Simulation summary

Q: What does r²SCAN give for a metal with a share of the trapped electrons at an O vacancy (charge 0) in amorphous In-Ga-Zn-O (In:Ga:Zn = 2:1:2) (remark: such values missed their lab check, which had only other elements; a learned potential made the glass; some sites may ionize in a larger cell)?
A: The average absolute ¹¹⁵In quadrupole coupling constant C_Q over 12 sites occupied by In is 208 MHz, the smallest absolute ¹¹⁵In quadrupole coupling constant C_Q among 12 sites where the atom is In is 67 MHz, the ¹¹⁵In C_Q magnitude (max. of 12 In sites) is 368 MHz, the 1σ variation over 12 In sites in the unsigned ¹¹⁵In NMR quadrupolar coupling C_Q is 102 MHz, the mean abs(C_Q) of ¹¹⁵In bonded to 4 O (7 sites) is 199 MHz and the mean abs(C_Q) of ¹¹⁵In bonded to 5 O (3 sites) is 143 MHz.

Task: estimate the HSE06 on r2SCAN geometries result for the nearest metal to an H on metal at an O vacancy holding one H (charge +1) in amorphous In-Ga-Zn-O (In:Ga:Zn = 3:1:1) (remark: such values missed their lab check, which had only other elements; a learned potential made the glass; some sites include a lasting rearrangement of the glass).
Answer: average absolute ¹¹⁵In quadrupole coupling constant C_Q over 5 sites occupied by In 235 MHz, smallest absolute ¹¹⁵In quadrupole coupling constant C_Q among 5 sites where the atom is In 124 MHz, ¹¹⁵In C_Q magnitude (max. of 5 In sites) 377 MHz and 1σ variation over 5 In sites in the unsigned ¹¹⁵In NMR quadrupolar coupling C_Q 120 MHz

Task: estimate the r²SCAN result for the metal atom (of those within 4 Å) whose 1s level changes most at an O vacancy (charge +2) in amorphous In-Ga-Zn-O (In:Ga:Zn = 4:2:3) (remark: such values missed their lab check, which had only other elements; a learned potential made the glass; some sites include a lasting rearrangement of the glass).
Answer: average absolute ¹¹⁵In quadrupole coupling constant C_Q over 8 sites occupied by In 253 MHz, smallest absolute ¹¹⁵In quadrupole coupling constant C_Q among 8 sites where the atom is In 166 MHz, ¹¹⁵In C_Q magnitude (max. of 8 In sites) 360 MHz, 1σ variation over 8 In sites in the unsigned ¹¹⁵In NMR quadrupolar coupling C_Q 65 MHz, mean abs(C_Q) of ¹¹⁵In bonded to 4 O (3 sites) 230 MHz and mean abs(C_Q) of ¹¹⁵In bonded to 5 O (5 sites) 267 MHz

Task: estimate the r²SCAN result for a metal with a share of the trapped electrons at interstitial H (charge -1; with two electrons trapped on metals) in amorphous oxide of In and Zn in the atomic ratio 2:1 (remark: such values missed their lab check, which had only other elements; a learned potential made the glass; most sites may ionize in a larger cell; some sites aren't minima in HSE06; most sites include a lasting rearrangement of the glass; most sites are probably less stable than at charge +1).
Answer: average absolute ¹¹⁵In quadrupole coupling constant C_Q over 13 sites occupied by In 222 MHz, smallest absolute ¹¹⁵In quadrupole coupling constant C_Q among 13 sites where the atom is In 81 MHz, ¹¹⁵In C_Q magnitude (max. of 13 In sites) 431 MHz, 1σ variation over 13 In sites in the unsigned ¹¹⁵In NMR quadrupolar coupling C_Q 103 MHz, mean abs(C_Q) of ¹¹⁵In bonded to 3 O (3 sites) 243 MHz and mean abs(C_Q) of ¹¹⁵In bonded to 4 O (6 sites) 271 MHz

Q: What does LAK on r2SCAN geometries give for a metal with a share of the trapped electrons at interstitial H (charge -1; with two electrons trapped on metals) in amorphous In-Ga-Zn oxide (In:Ga:Zn = 3:1:2) (remark: such values missed their lab check, which had only other elements; a learned potential made the glass; most sites may ionize in a larger cell; some sites aren't minima in HSE06; some sites include a lasting rearrangement of the glass; most sites are probably less stable than at charge +1)?
A: The mean abs(C_Q) of ¹¹⁵In bonded to 5 O (6 sites) is 166 MHz.

Q: What does HSE06 on r2SCAN geometries give for the nearest metal to an H on metal at an O vacancy holding two H (charge 0) in amorphous In-Ga-Zn-O (In:Ga:Zn = 2:1:1) (remark: such values missed their lab check, which had only other elements; a learned potential made the glass; some sites include a lasting rearrangement of the glass)?
A: The average absolute ¹¹⁵In quadrupole coupling constant C_Q over 5 sites occupied by In is 252 MHz, the smallest absolute ¹¹⁵In quadrupole coupling constant C_Q among 5 sites where the atom is In is 121 MHz, the ¹¹⁵In C_Q magnitude (max. of 5 In sites) is 351 MHz and the 1σ variation over 5 In sites in the unsigned ¹¹⁵In NMR quadrupolar coupling C_Q is 95 MHz.

Q: What does r²SCAN give for the metal atom (of those within 4 Å) whose 1s level changes most at interstitial H (charge +1) in amorphous In-Ga-Zn-O (In:Ga:Zn = 1:2:1) (remark: such values missed their lab check, which had only other elements; a learned potential made the glass; some sites include a lasting rearrangement of the glass)?
A: The average absolute ¹¹⁵In quadrupole coupling constant C_Q over 5 sites occupied by In is 261 MHz, the smallest absolute ¹¹⁵In quadrupole coupling constant C_Q among 5 sites where the atom is In is 147 MHz, the ¹¹⁵In C_Q magnitude (max. of 5 In sites) is 402 MHz and the 1σ variation over 5 In sites in the unsigned ¹¹⁵In NMR quadrupolar coupling C_Q is 104 MHz.

Task: estimate the HSE06 on r2SCAN geometries result for the nearest metal to an H on metal at interstitial H (charge -1) in amorphous-phase In2O3 (remark: such values missed their lab check, which had only other elements; a learned potential made the glass; some sites include a lasting rearrangement of the glass; most sites probably have a lower form).
Answer: average absolute ¹¹⁵In quadrupole coupling constant C_Q over 16 sites occupied by In 219 MHz, smallest absolute ¹¹⁵In quadrupole coupling constant C_Q among 16 sites where the atom is In 80 MHz, ¹¹⁵In C_Q magnitude (max. of 16 In sites) 358 MHz, 1σ variation over 16 In sites in the unsigned ¹¹⁵In NMR quadrupolar coupling C_Q 78 MHz, size of the quadrupole coupling C_Q of ¹¹⁵In (mean over the 4 sites where it's bonded to 4 O and 1 H) 191 MHz and size of the quadrupole coupling C_Q of ¹¹⁵In (mean over the 11 sites where it's bonded to 5 O and 1 H) 229 MHz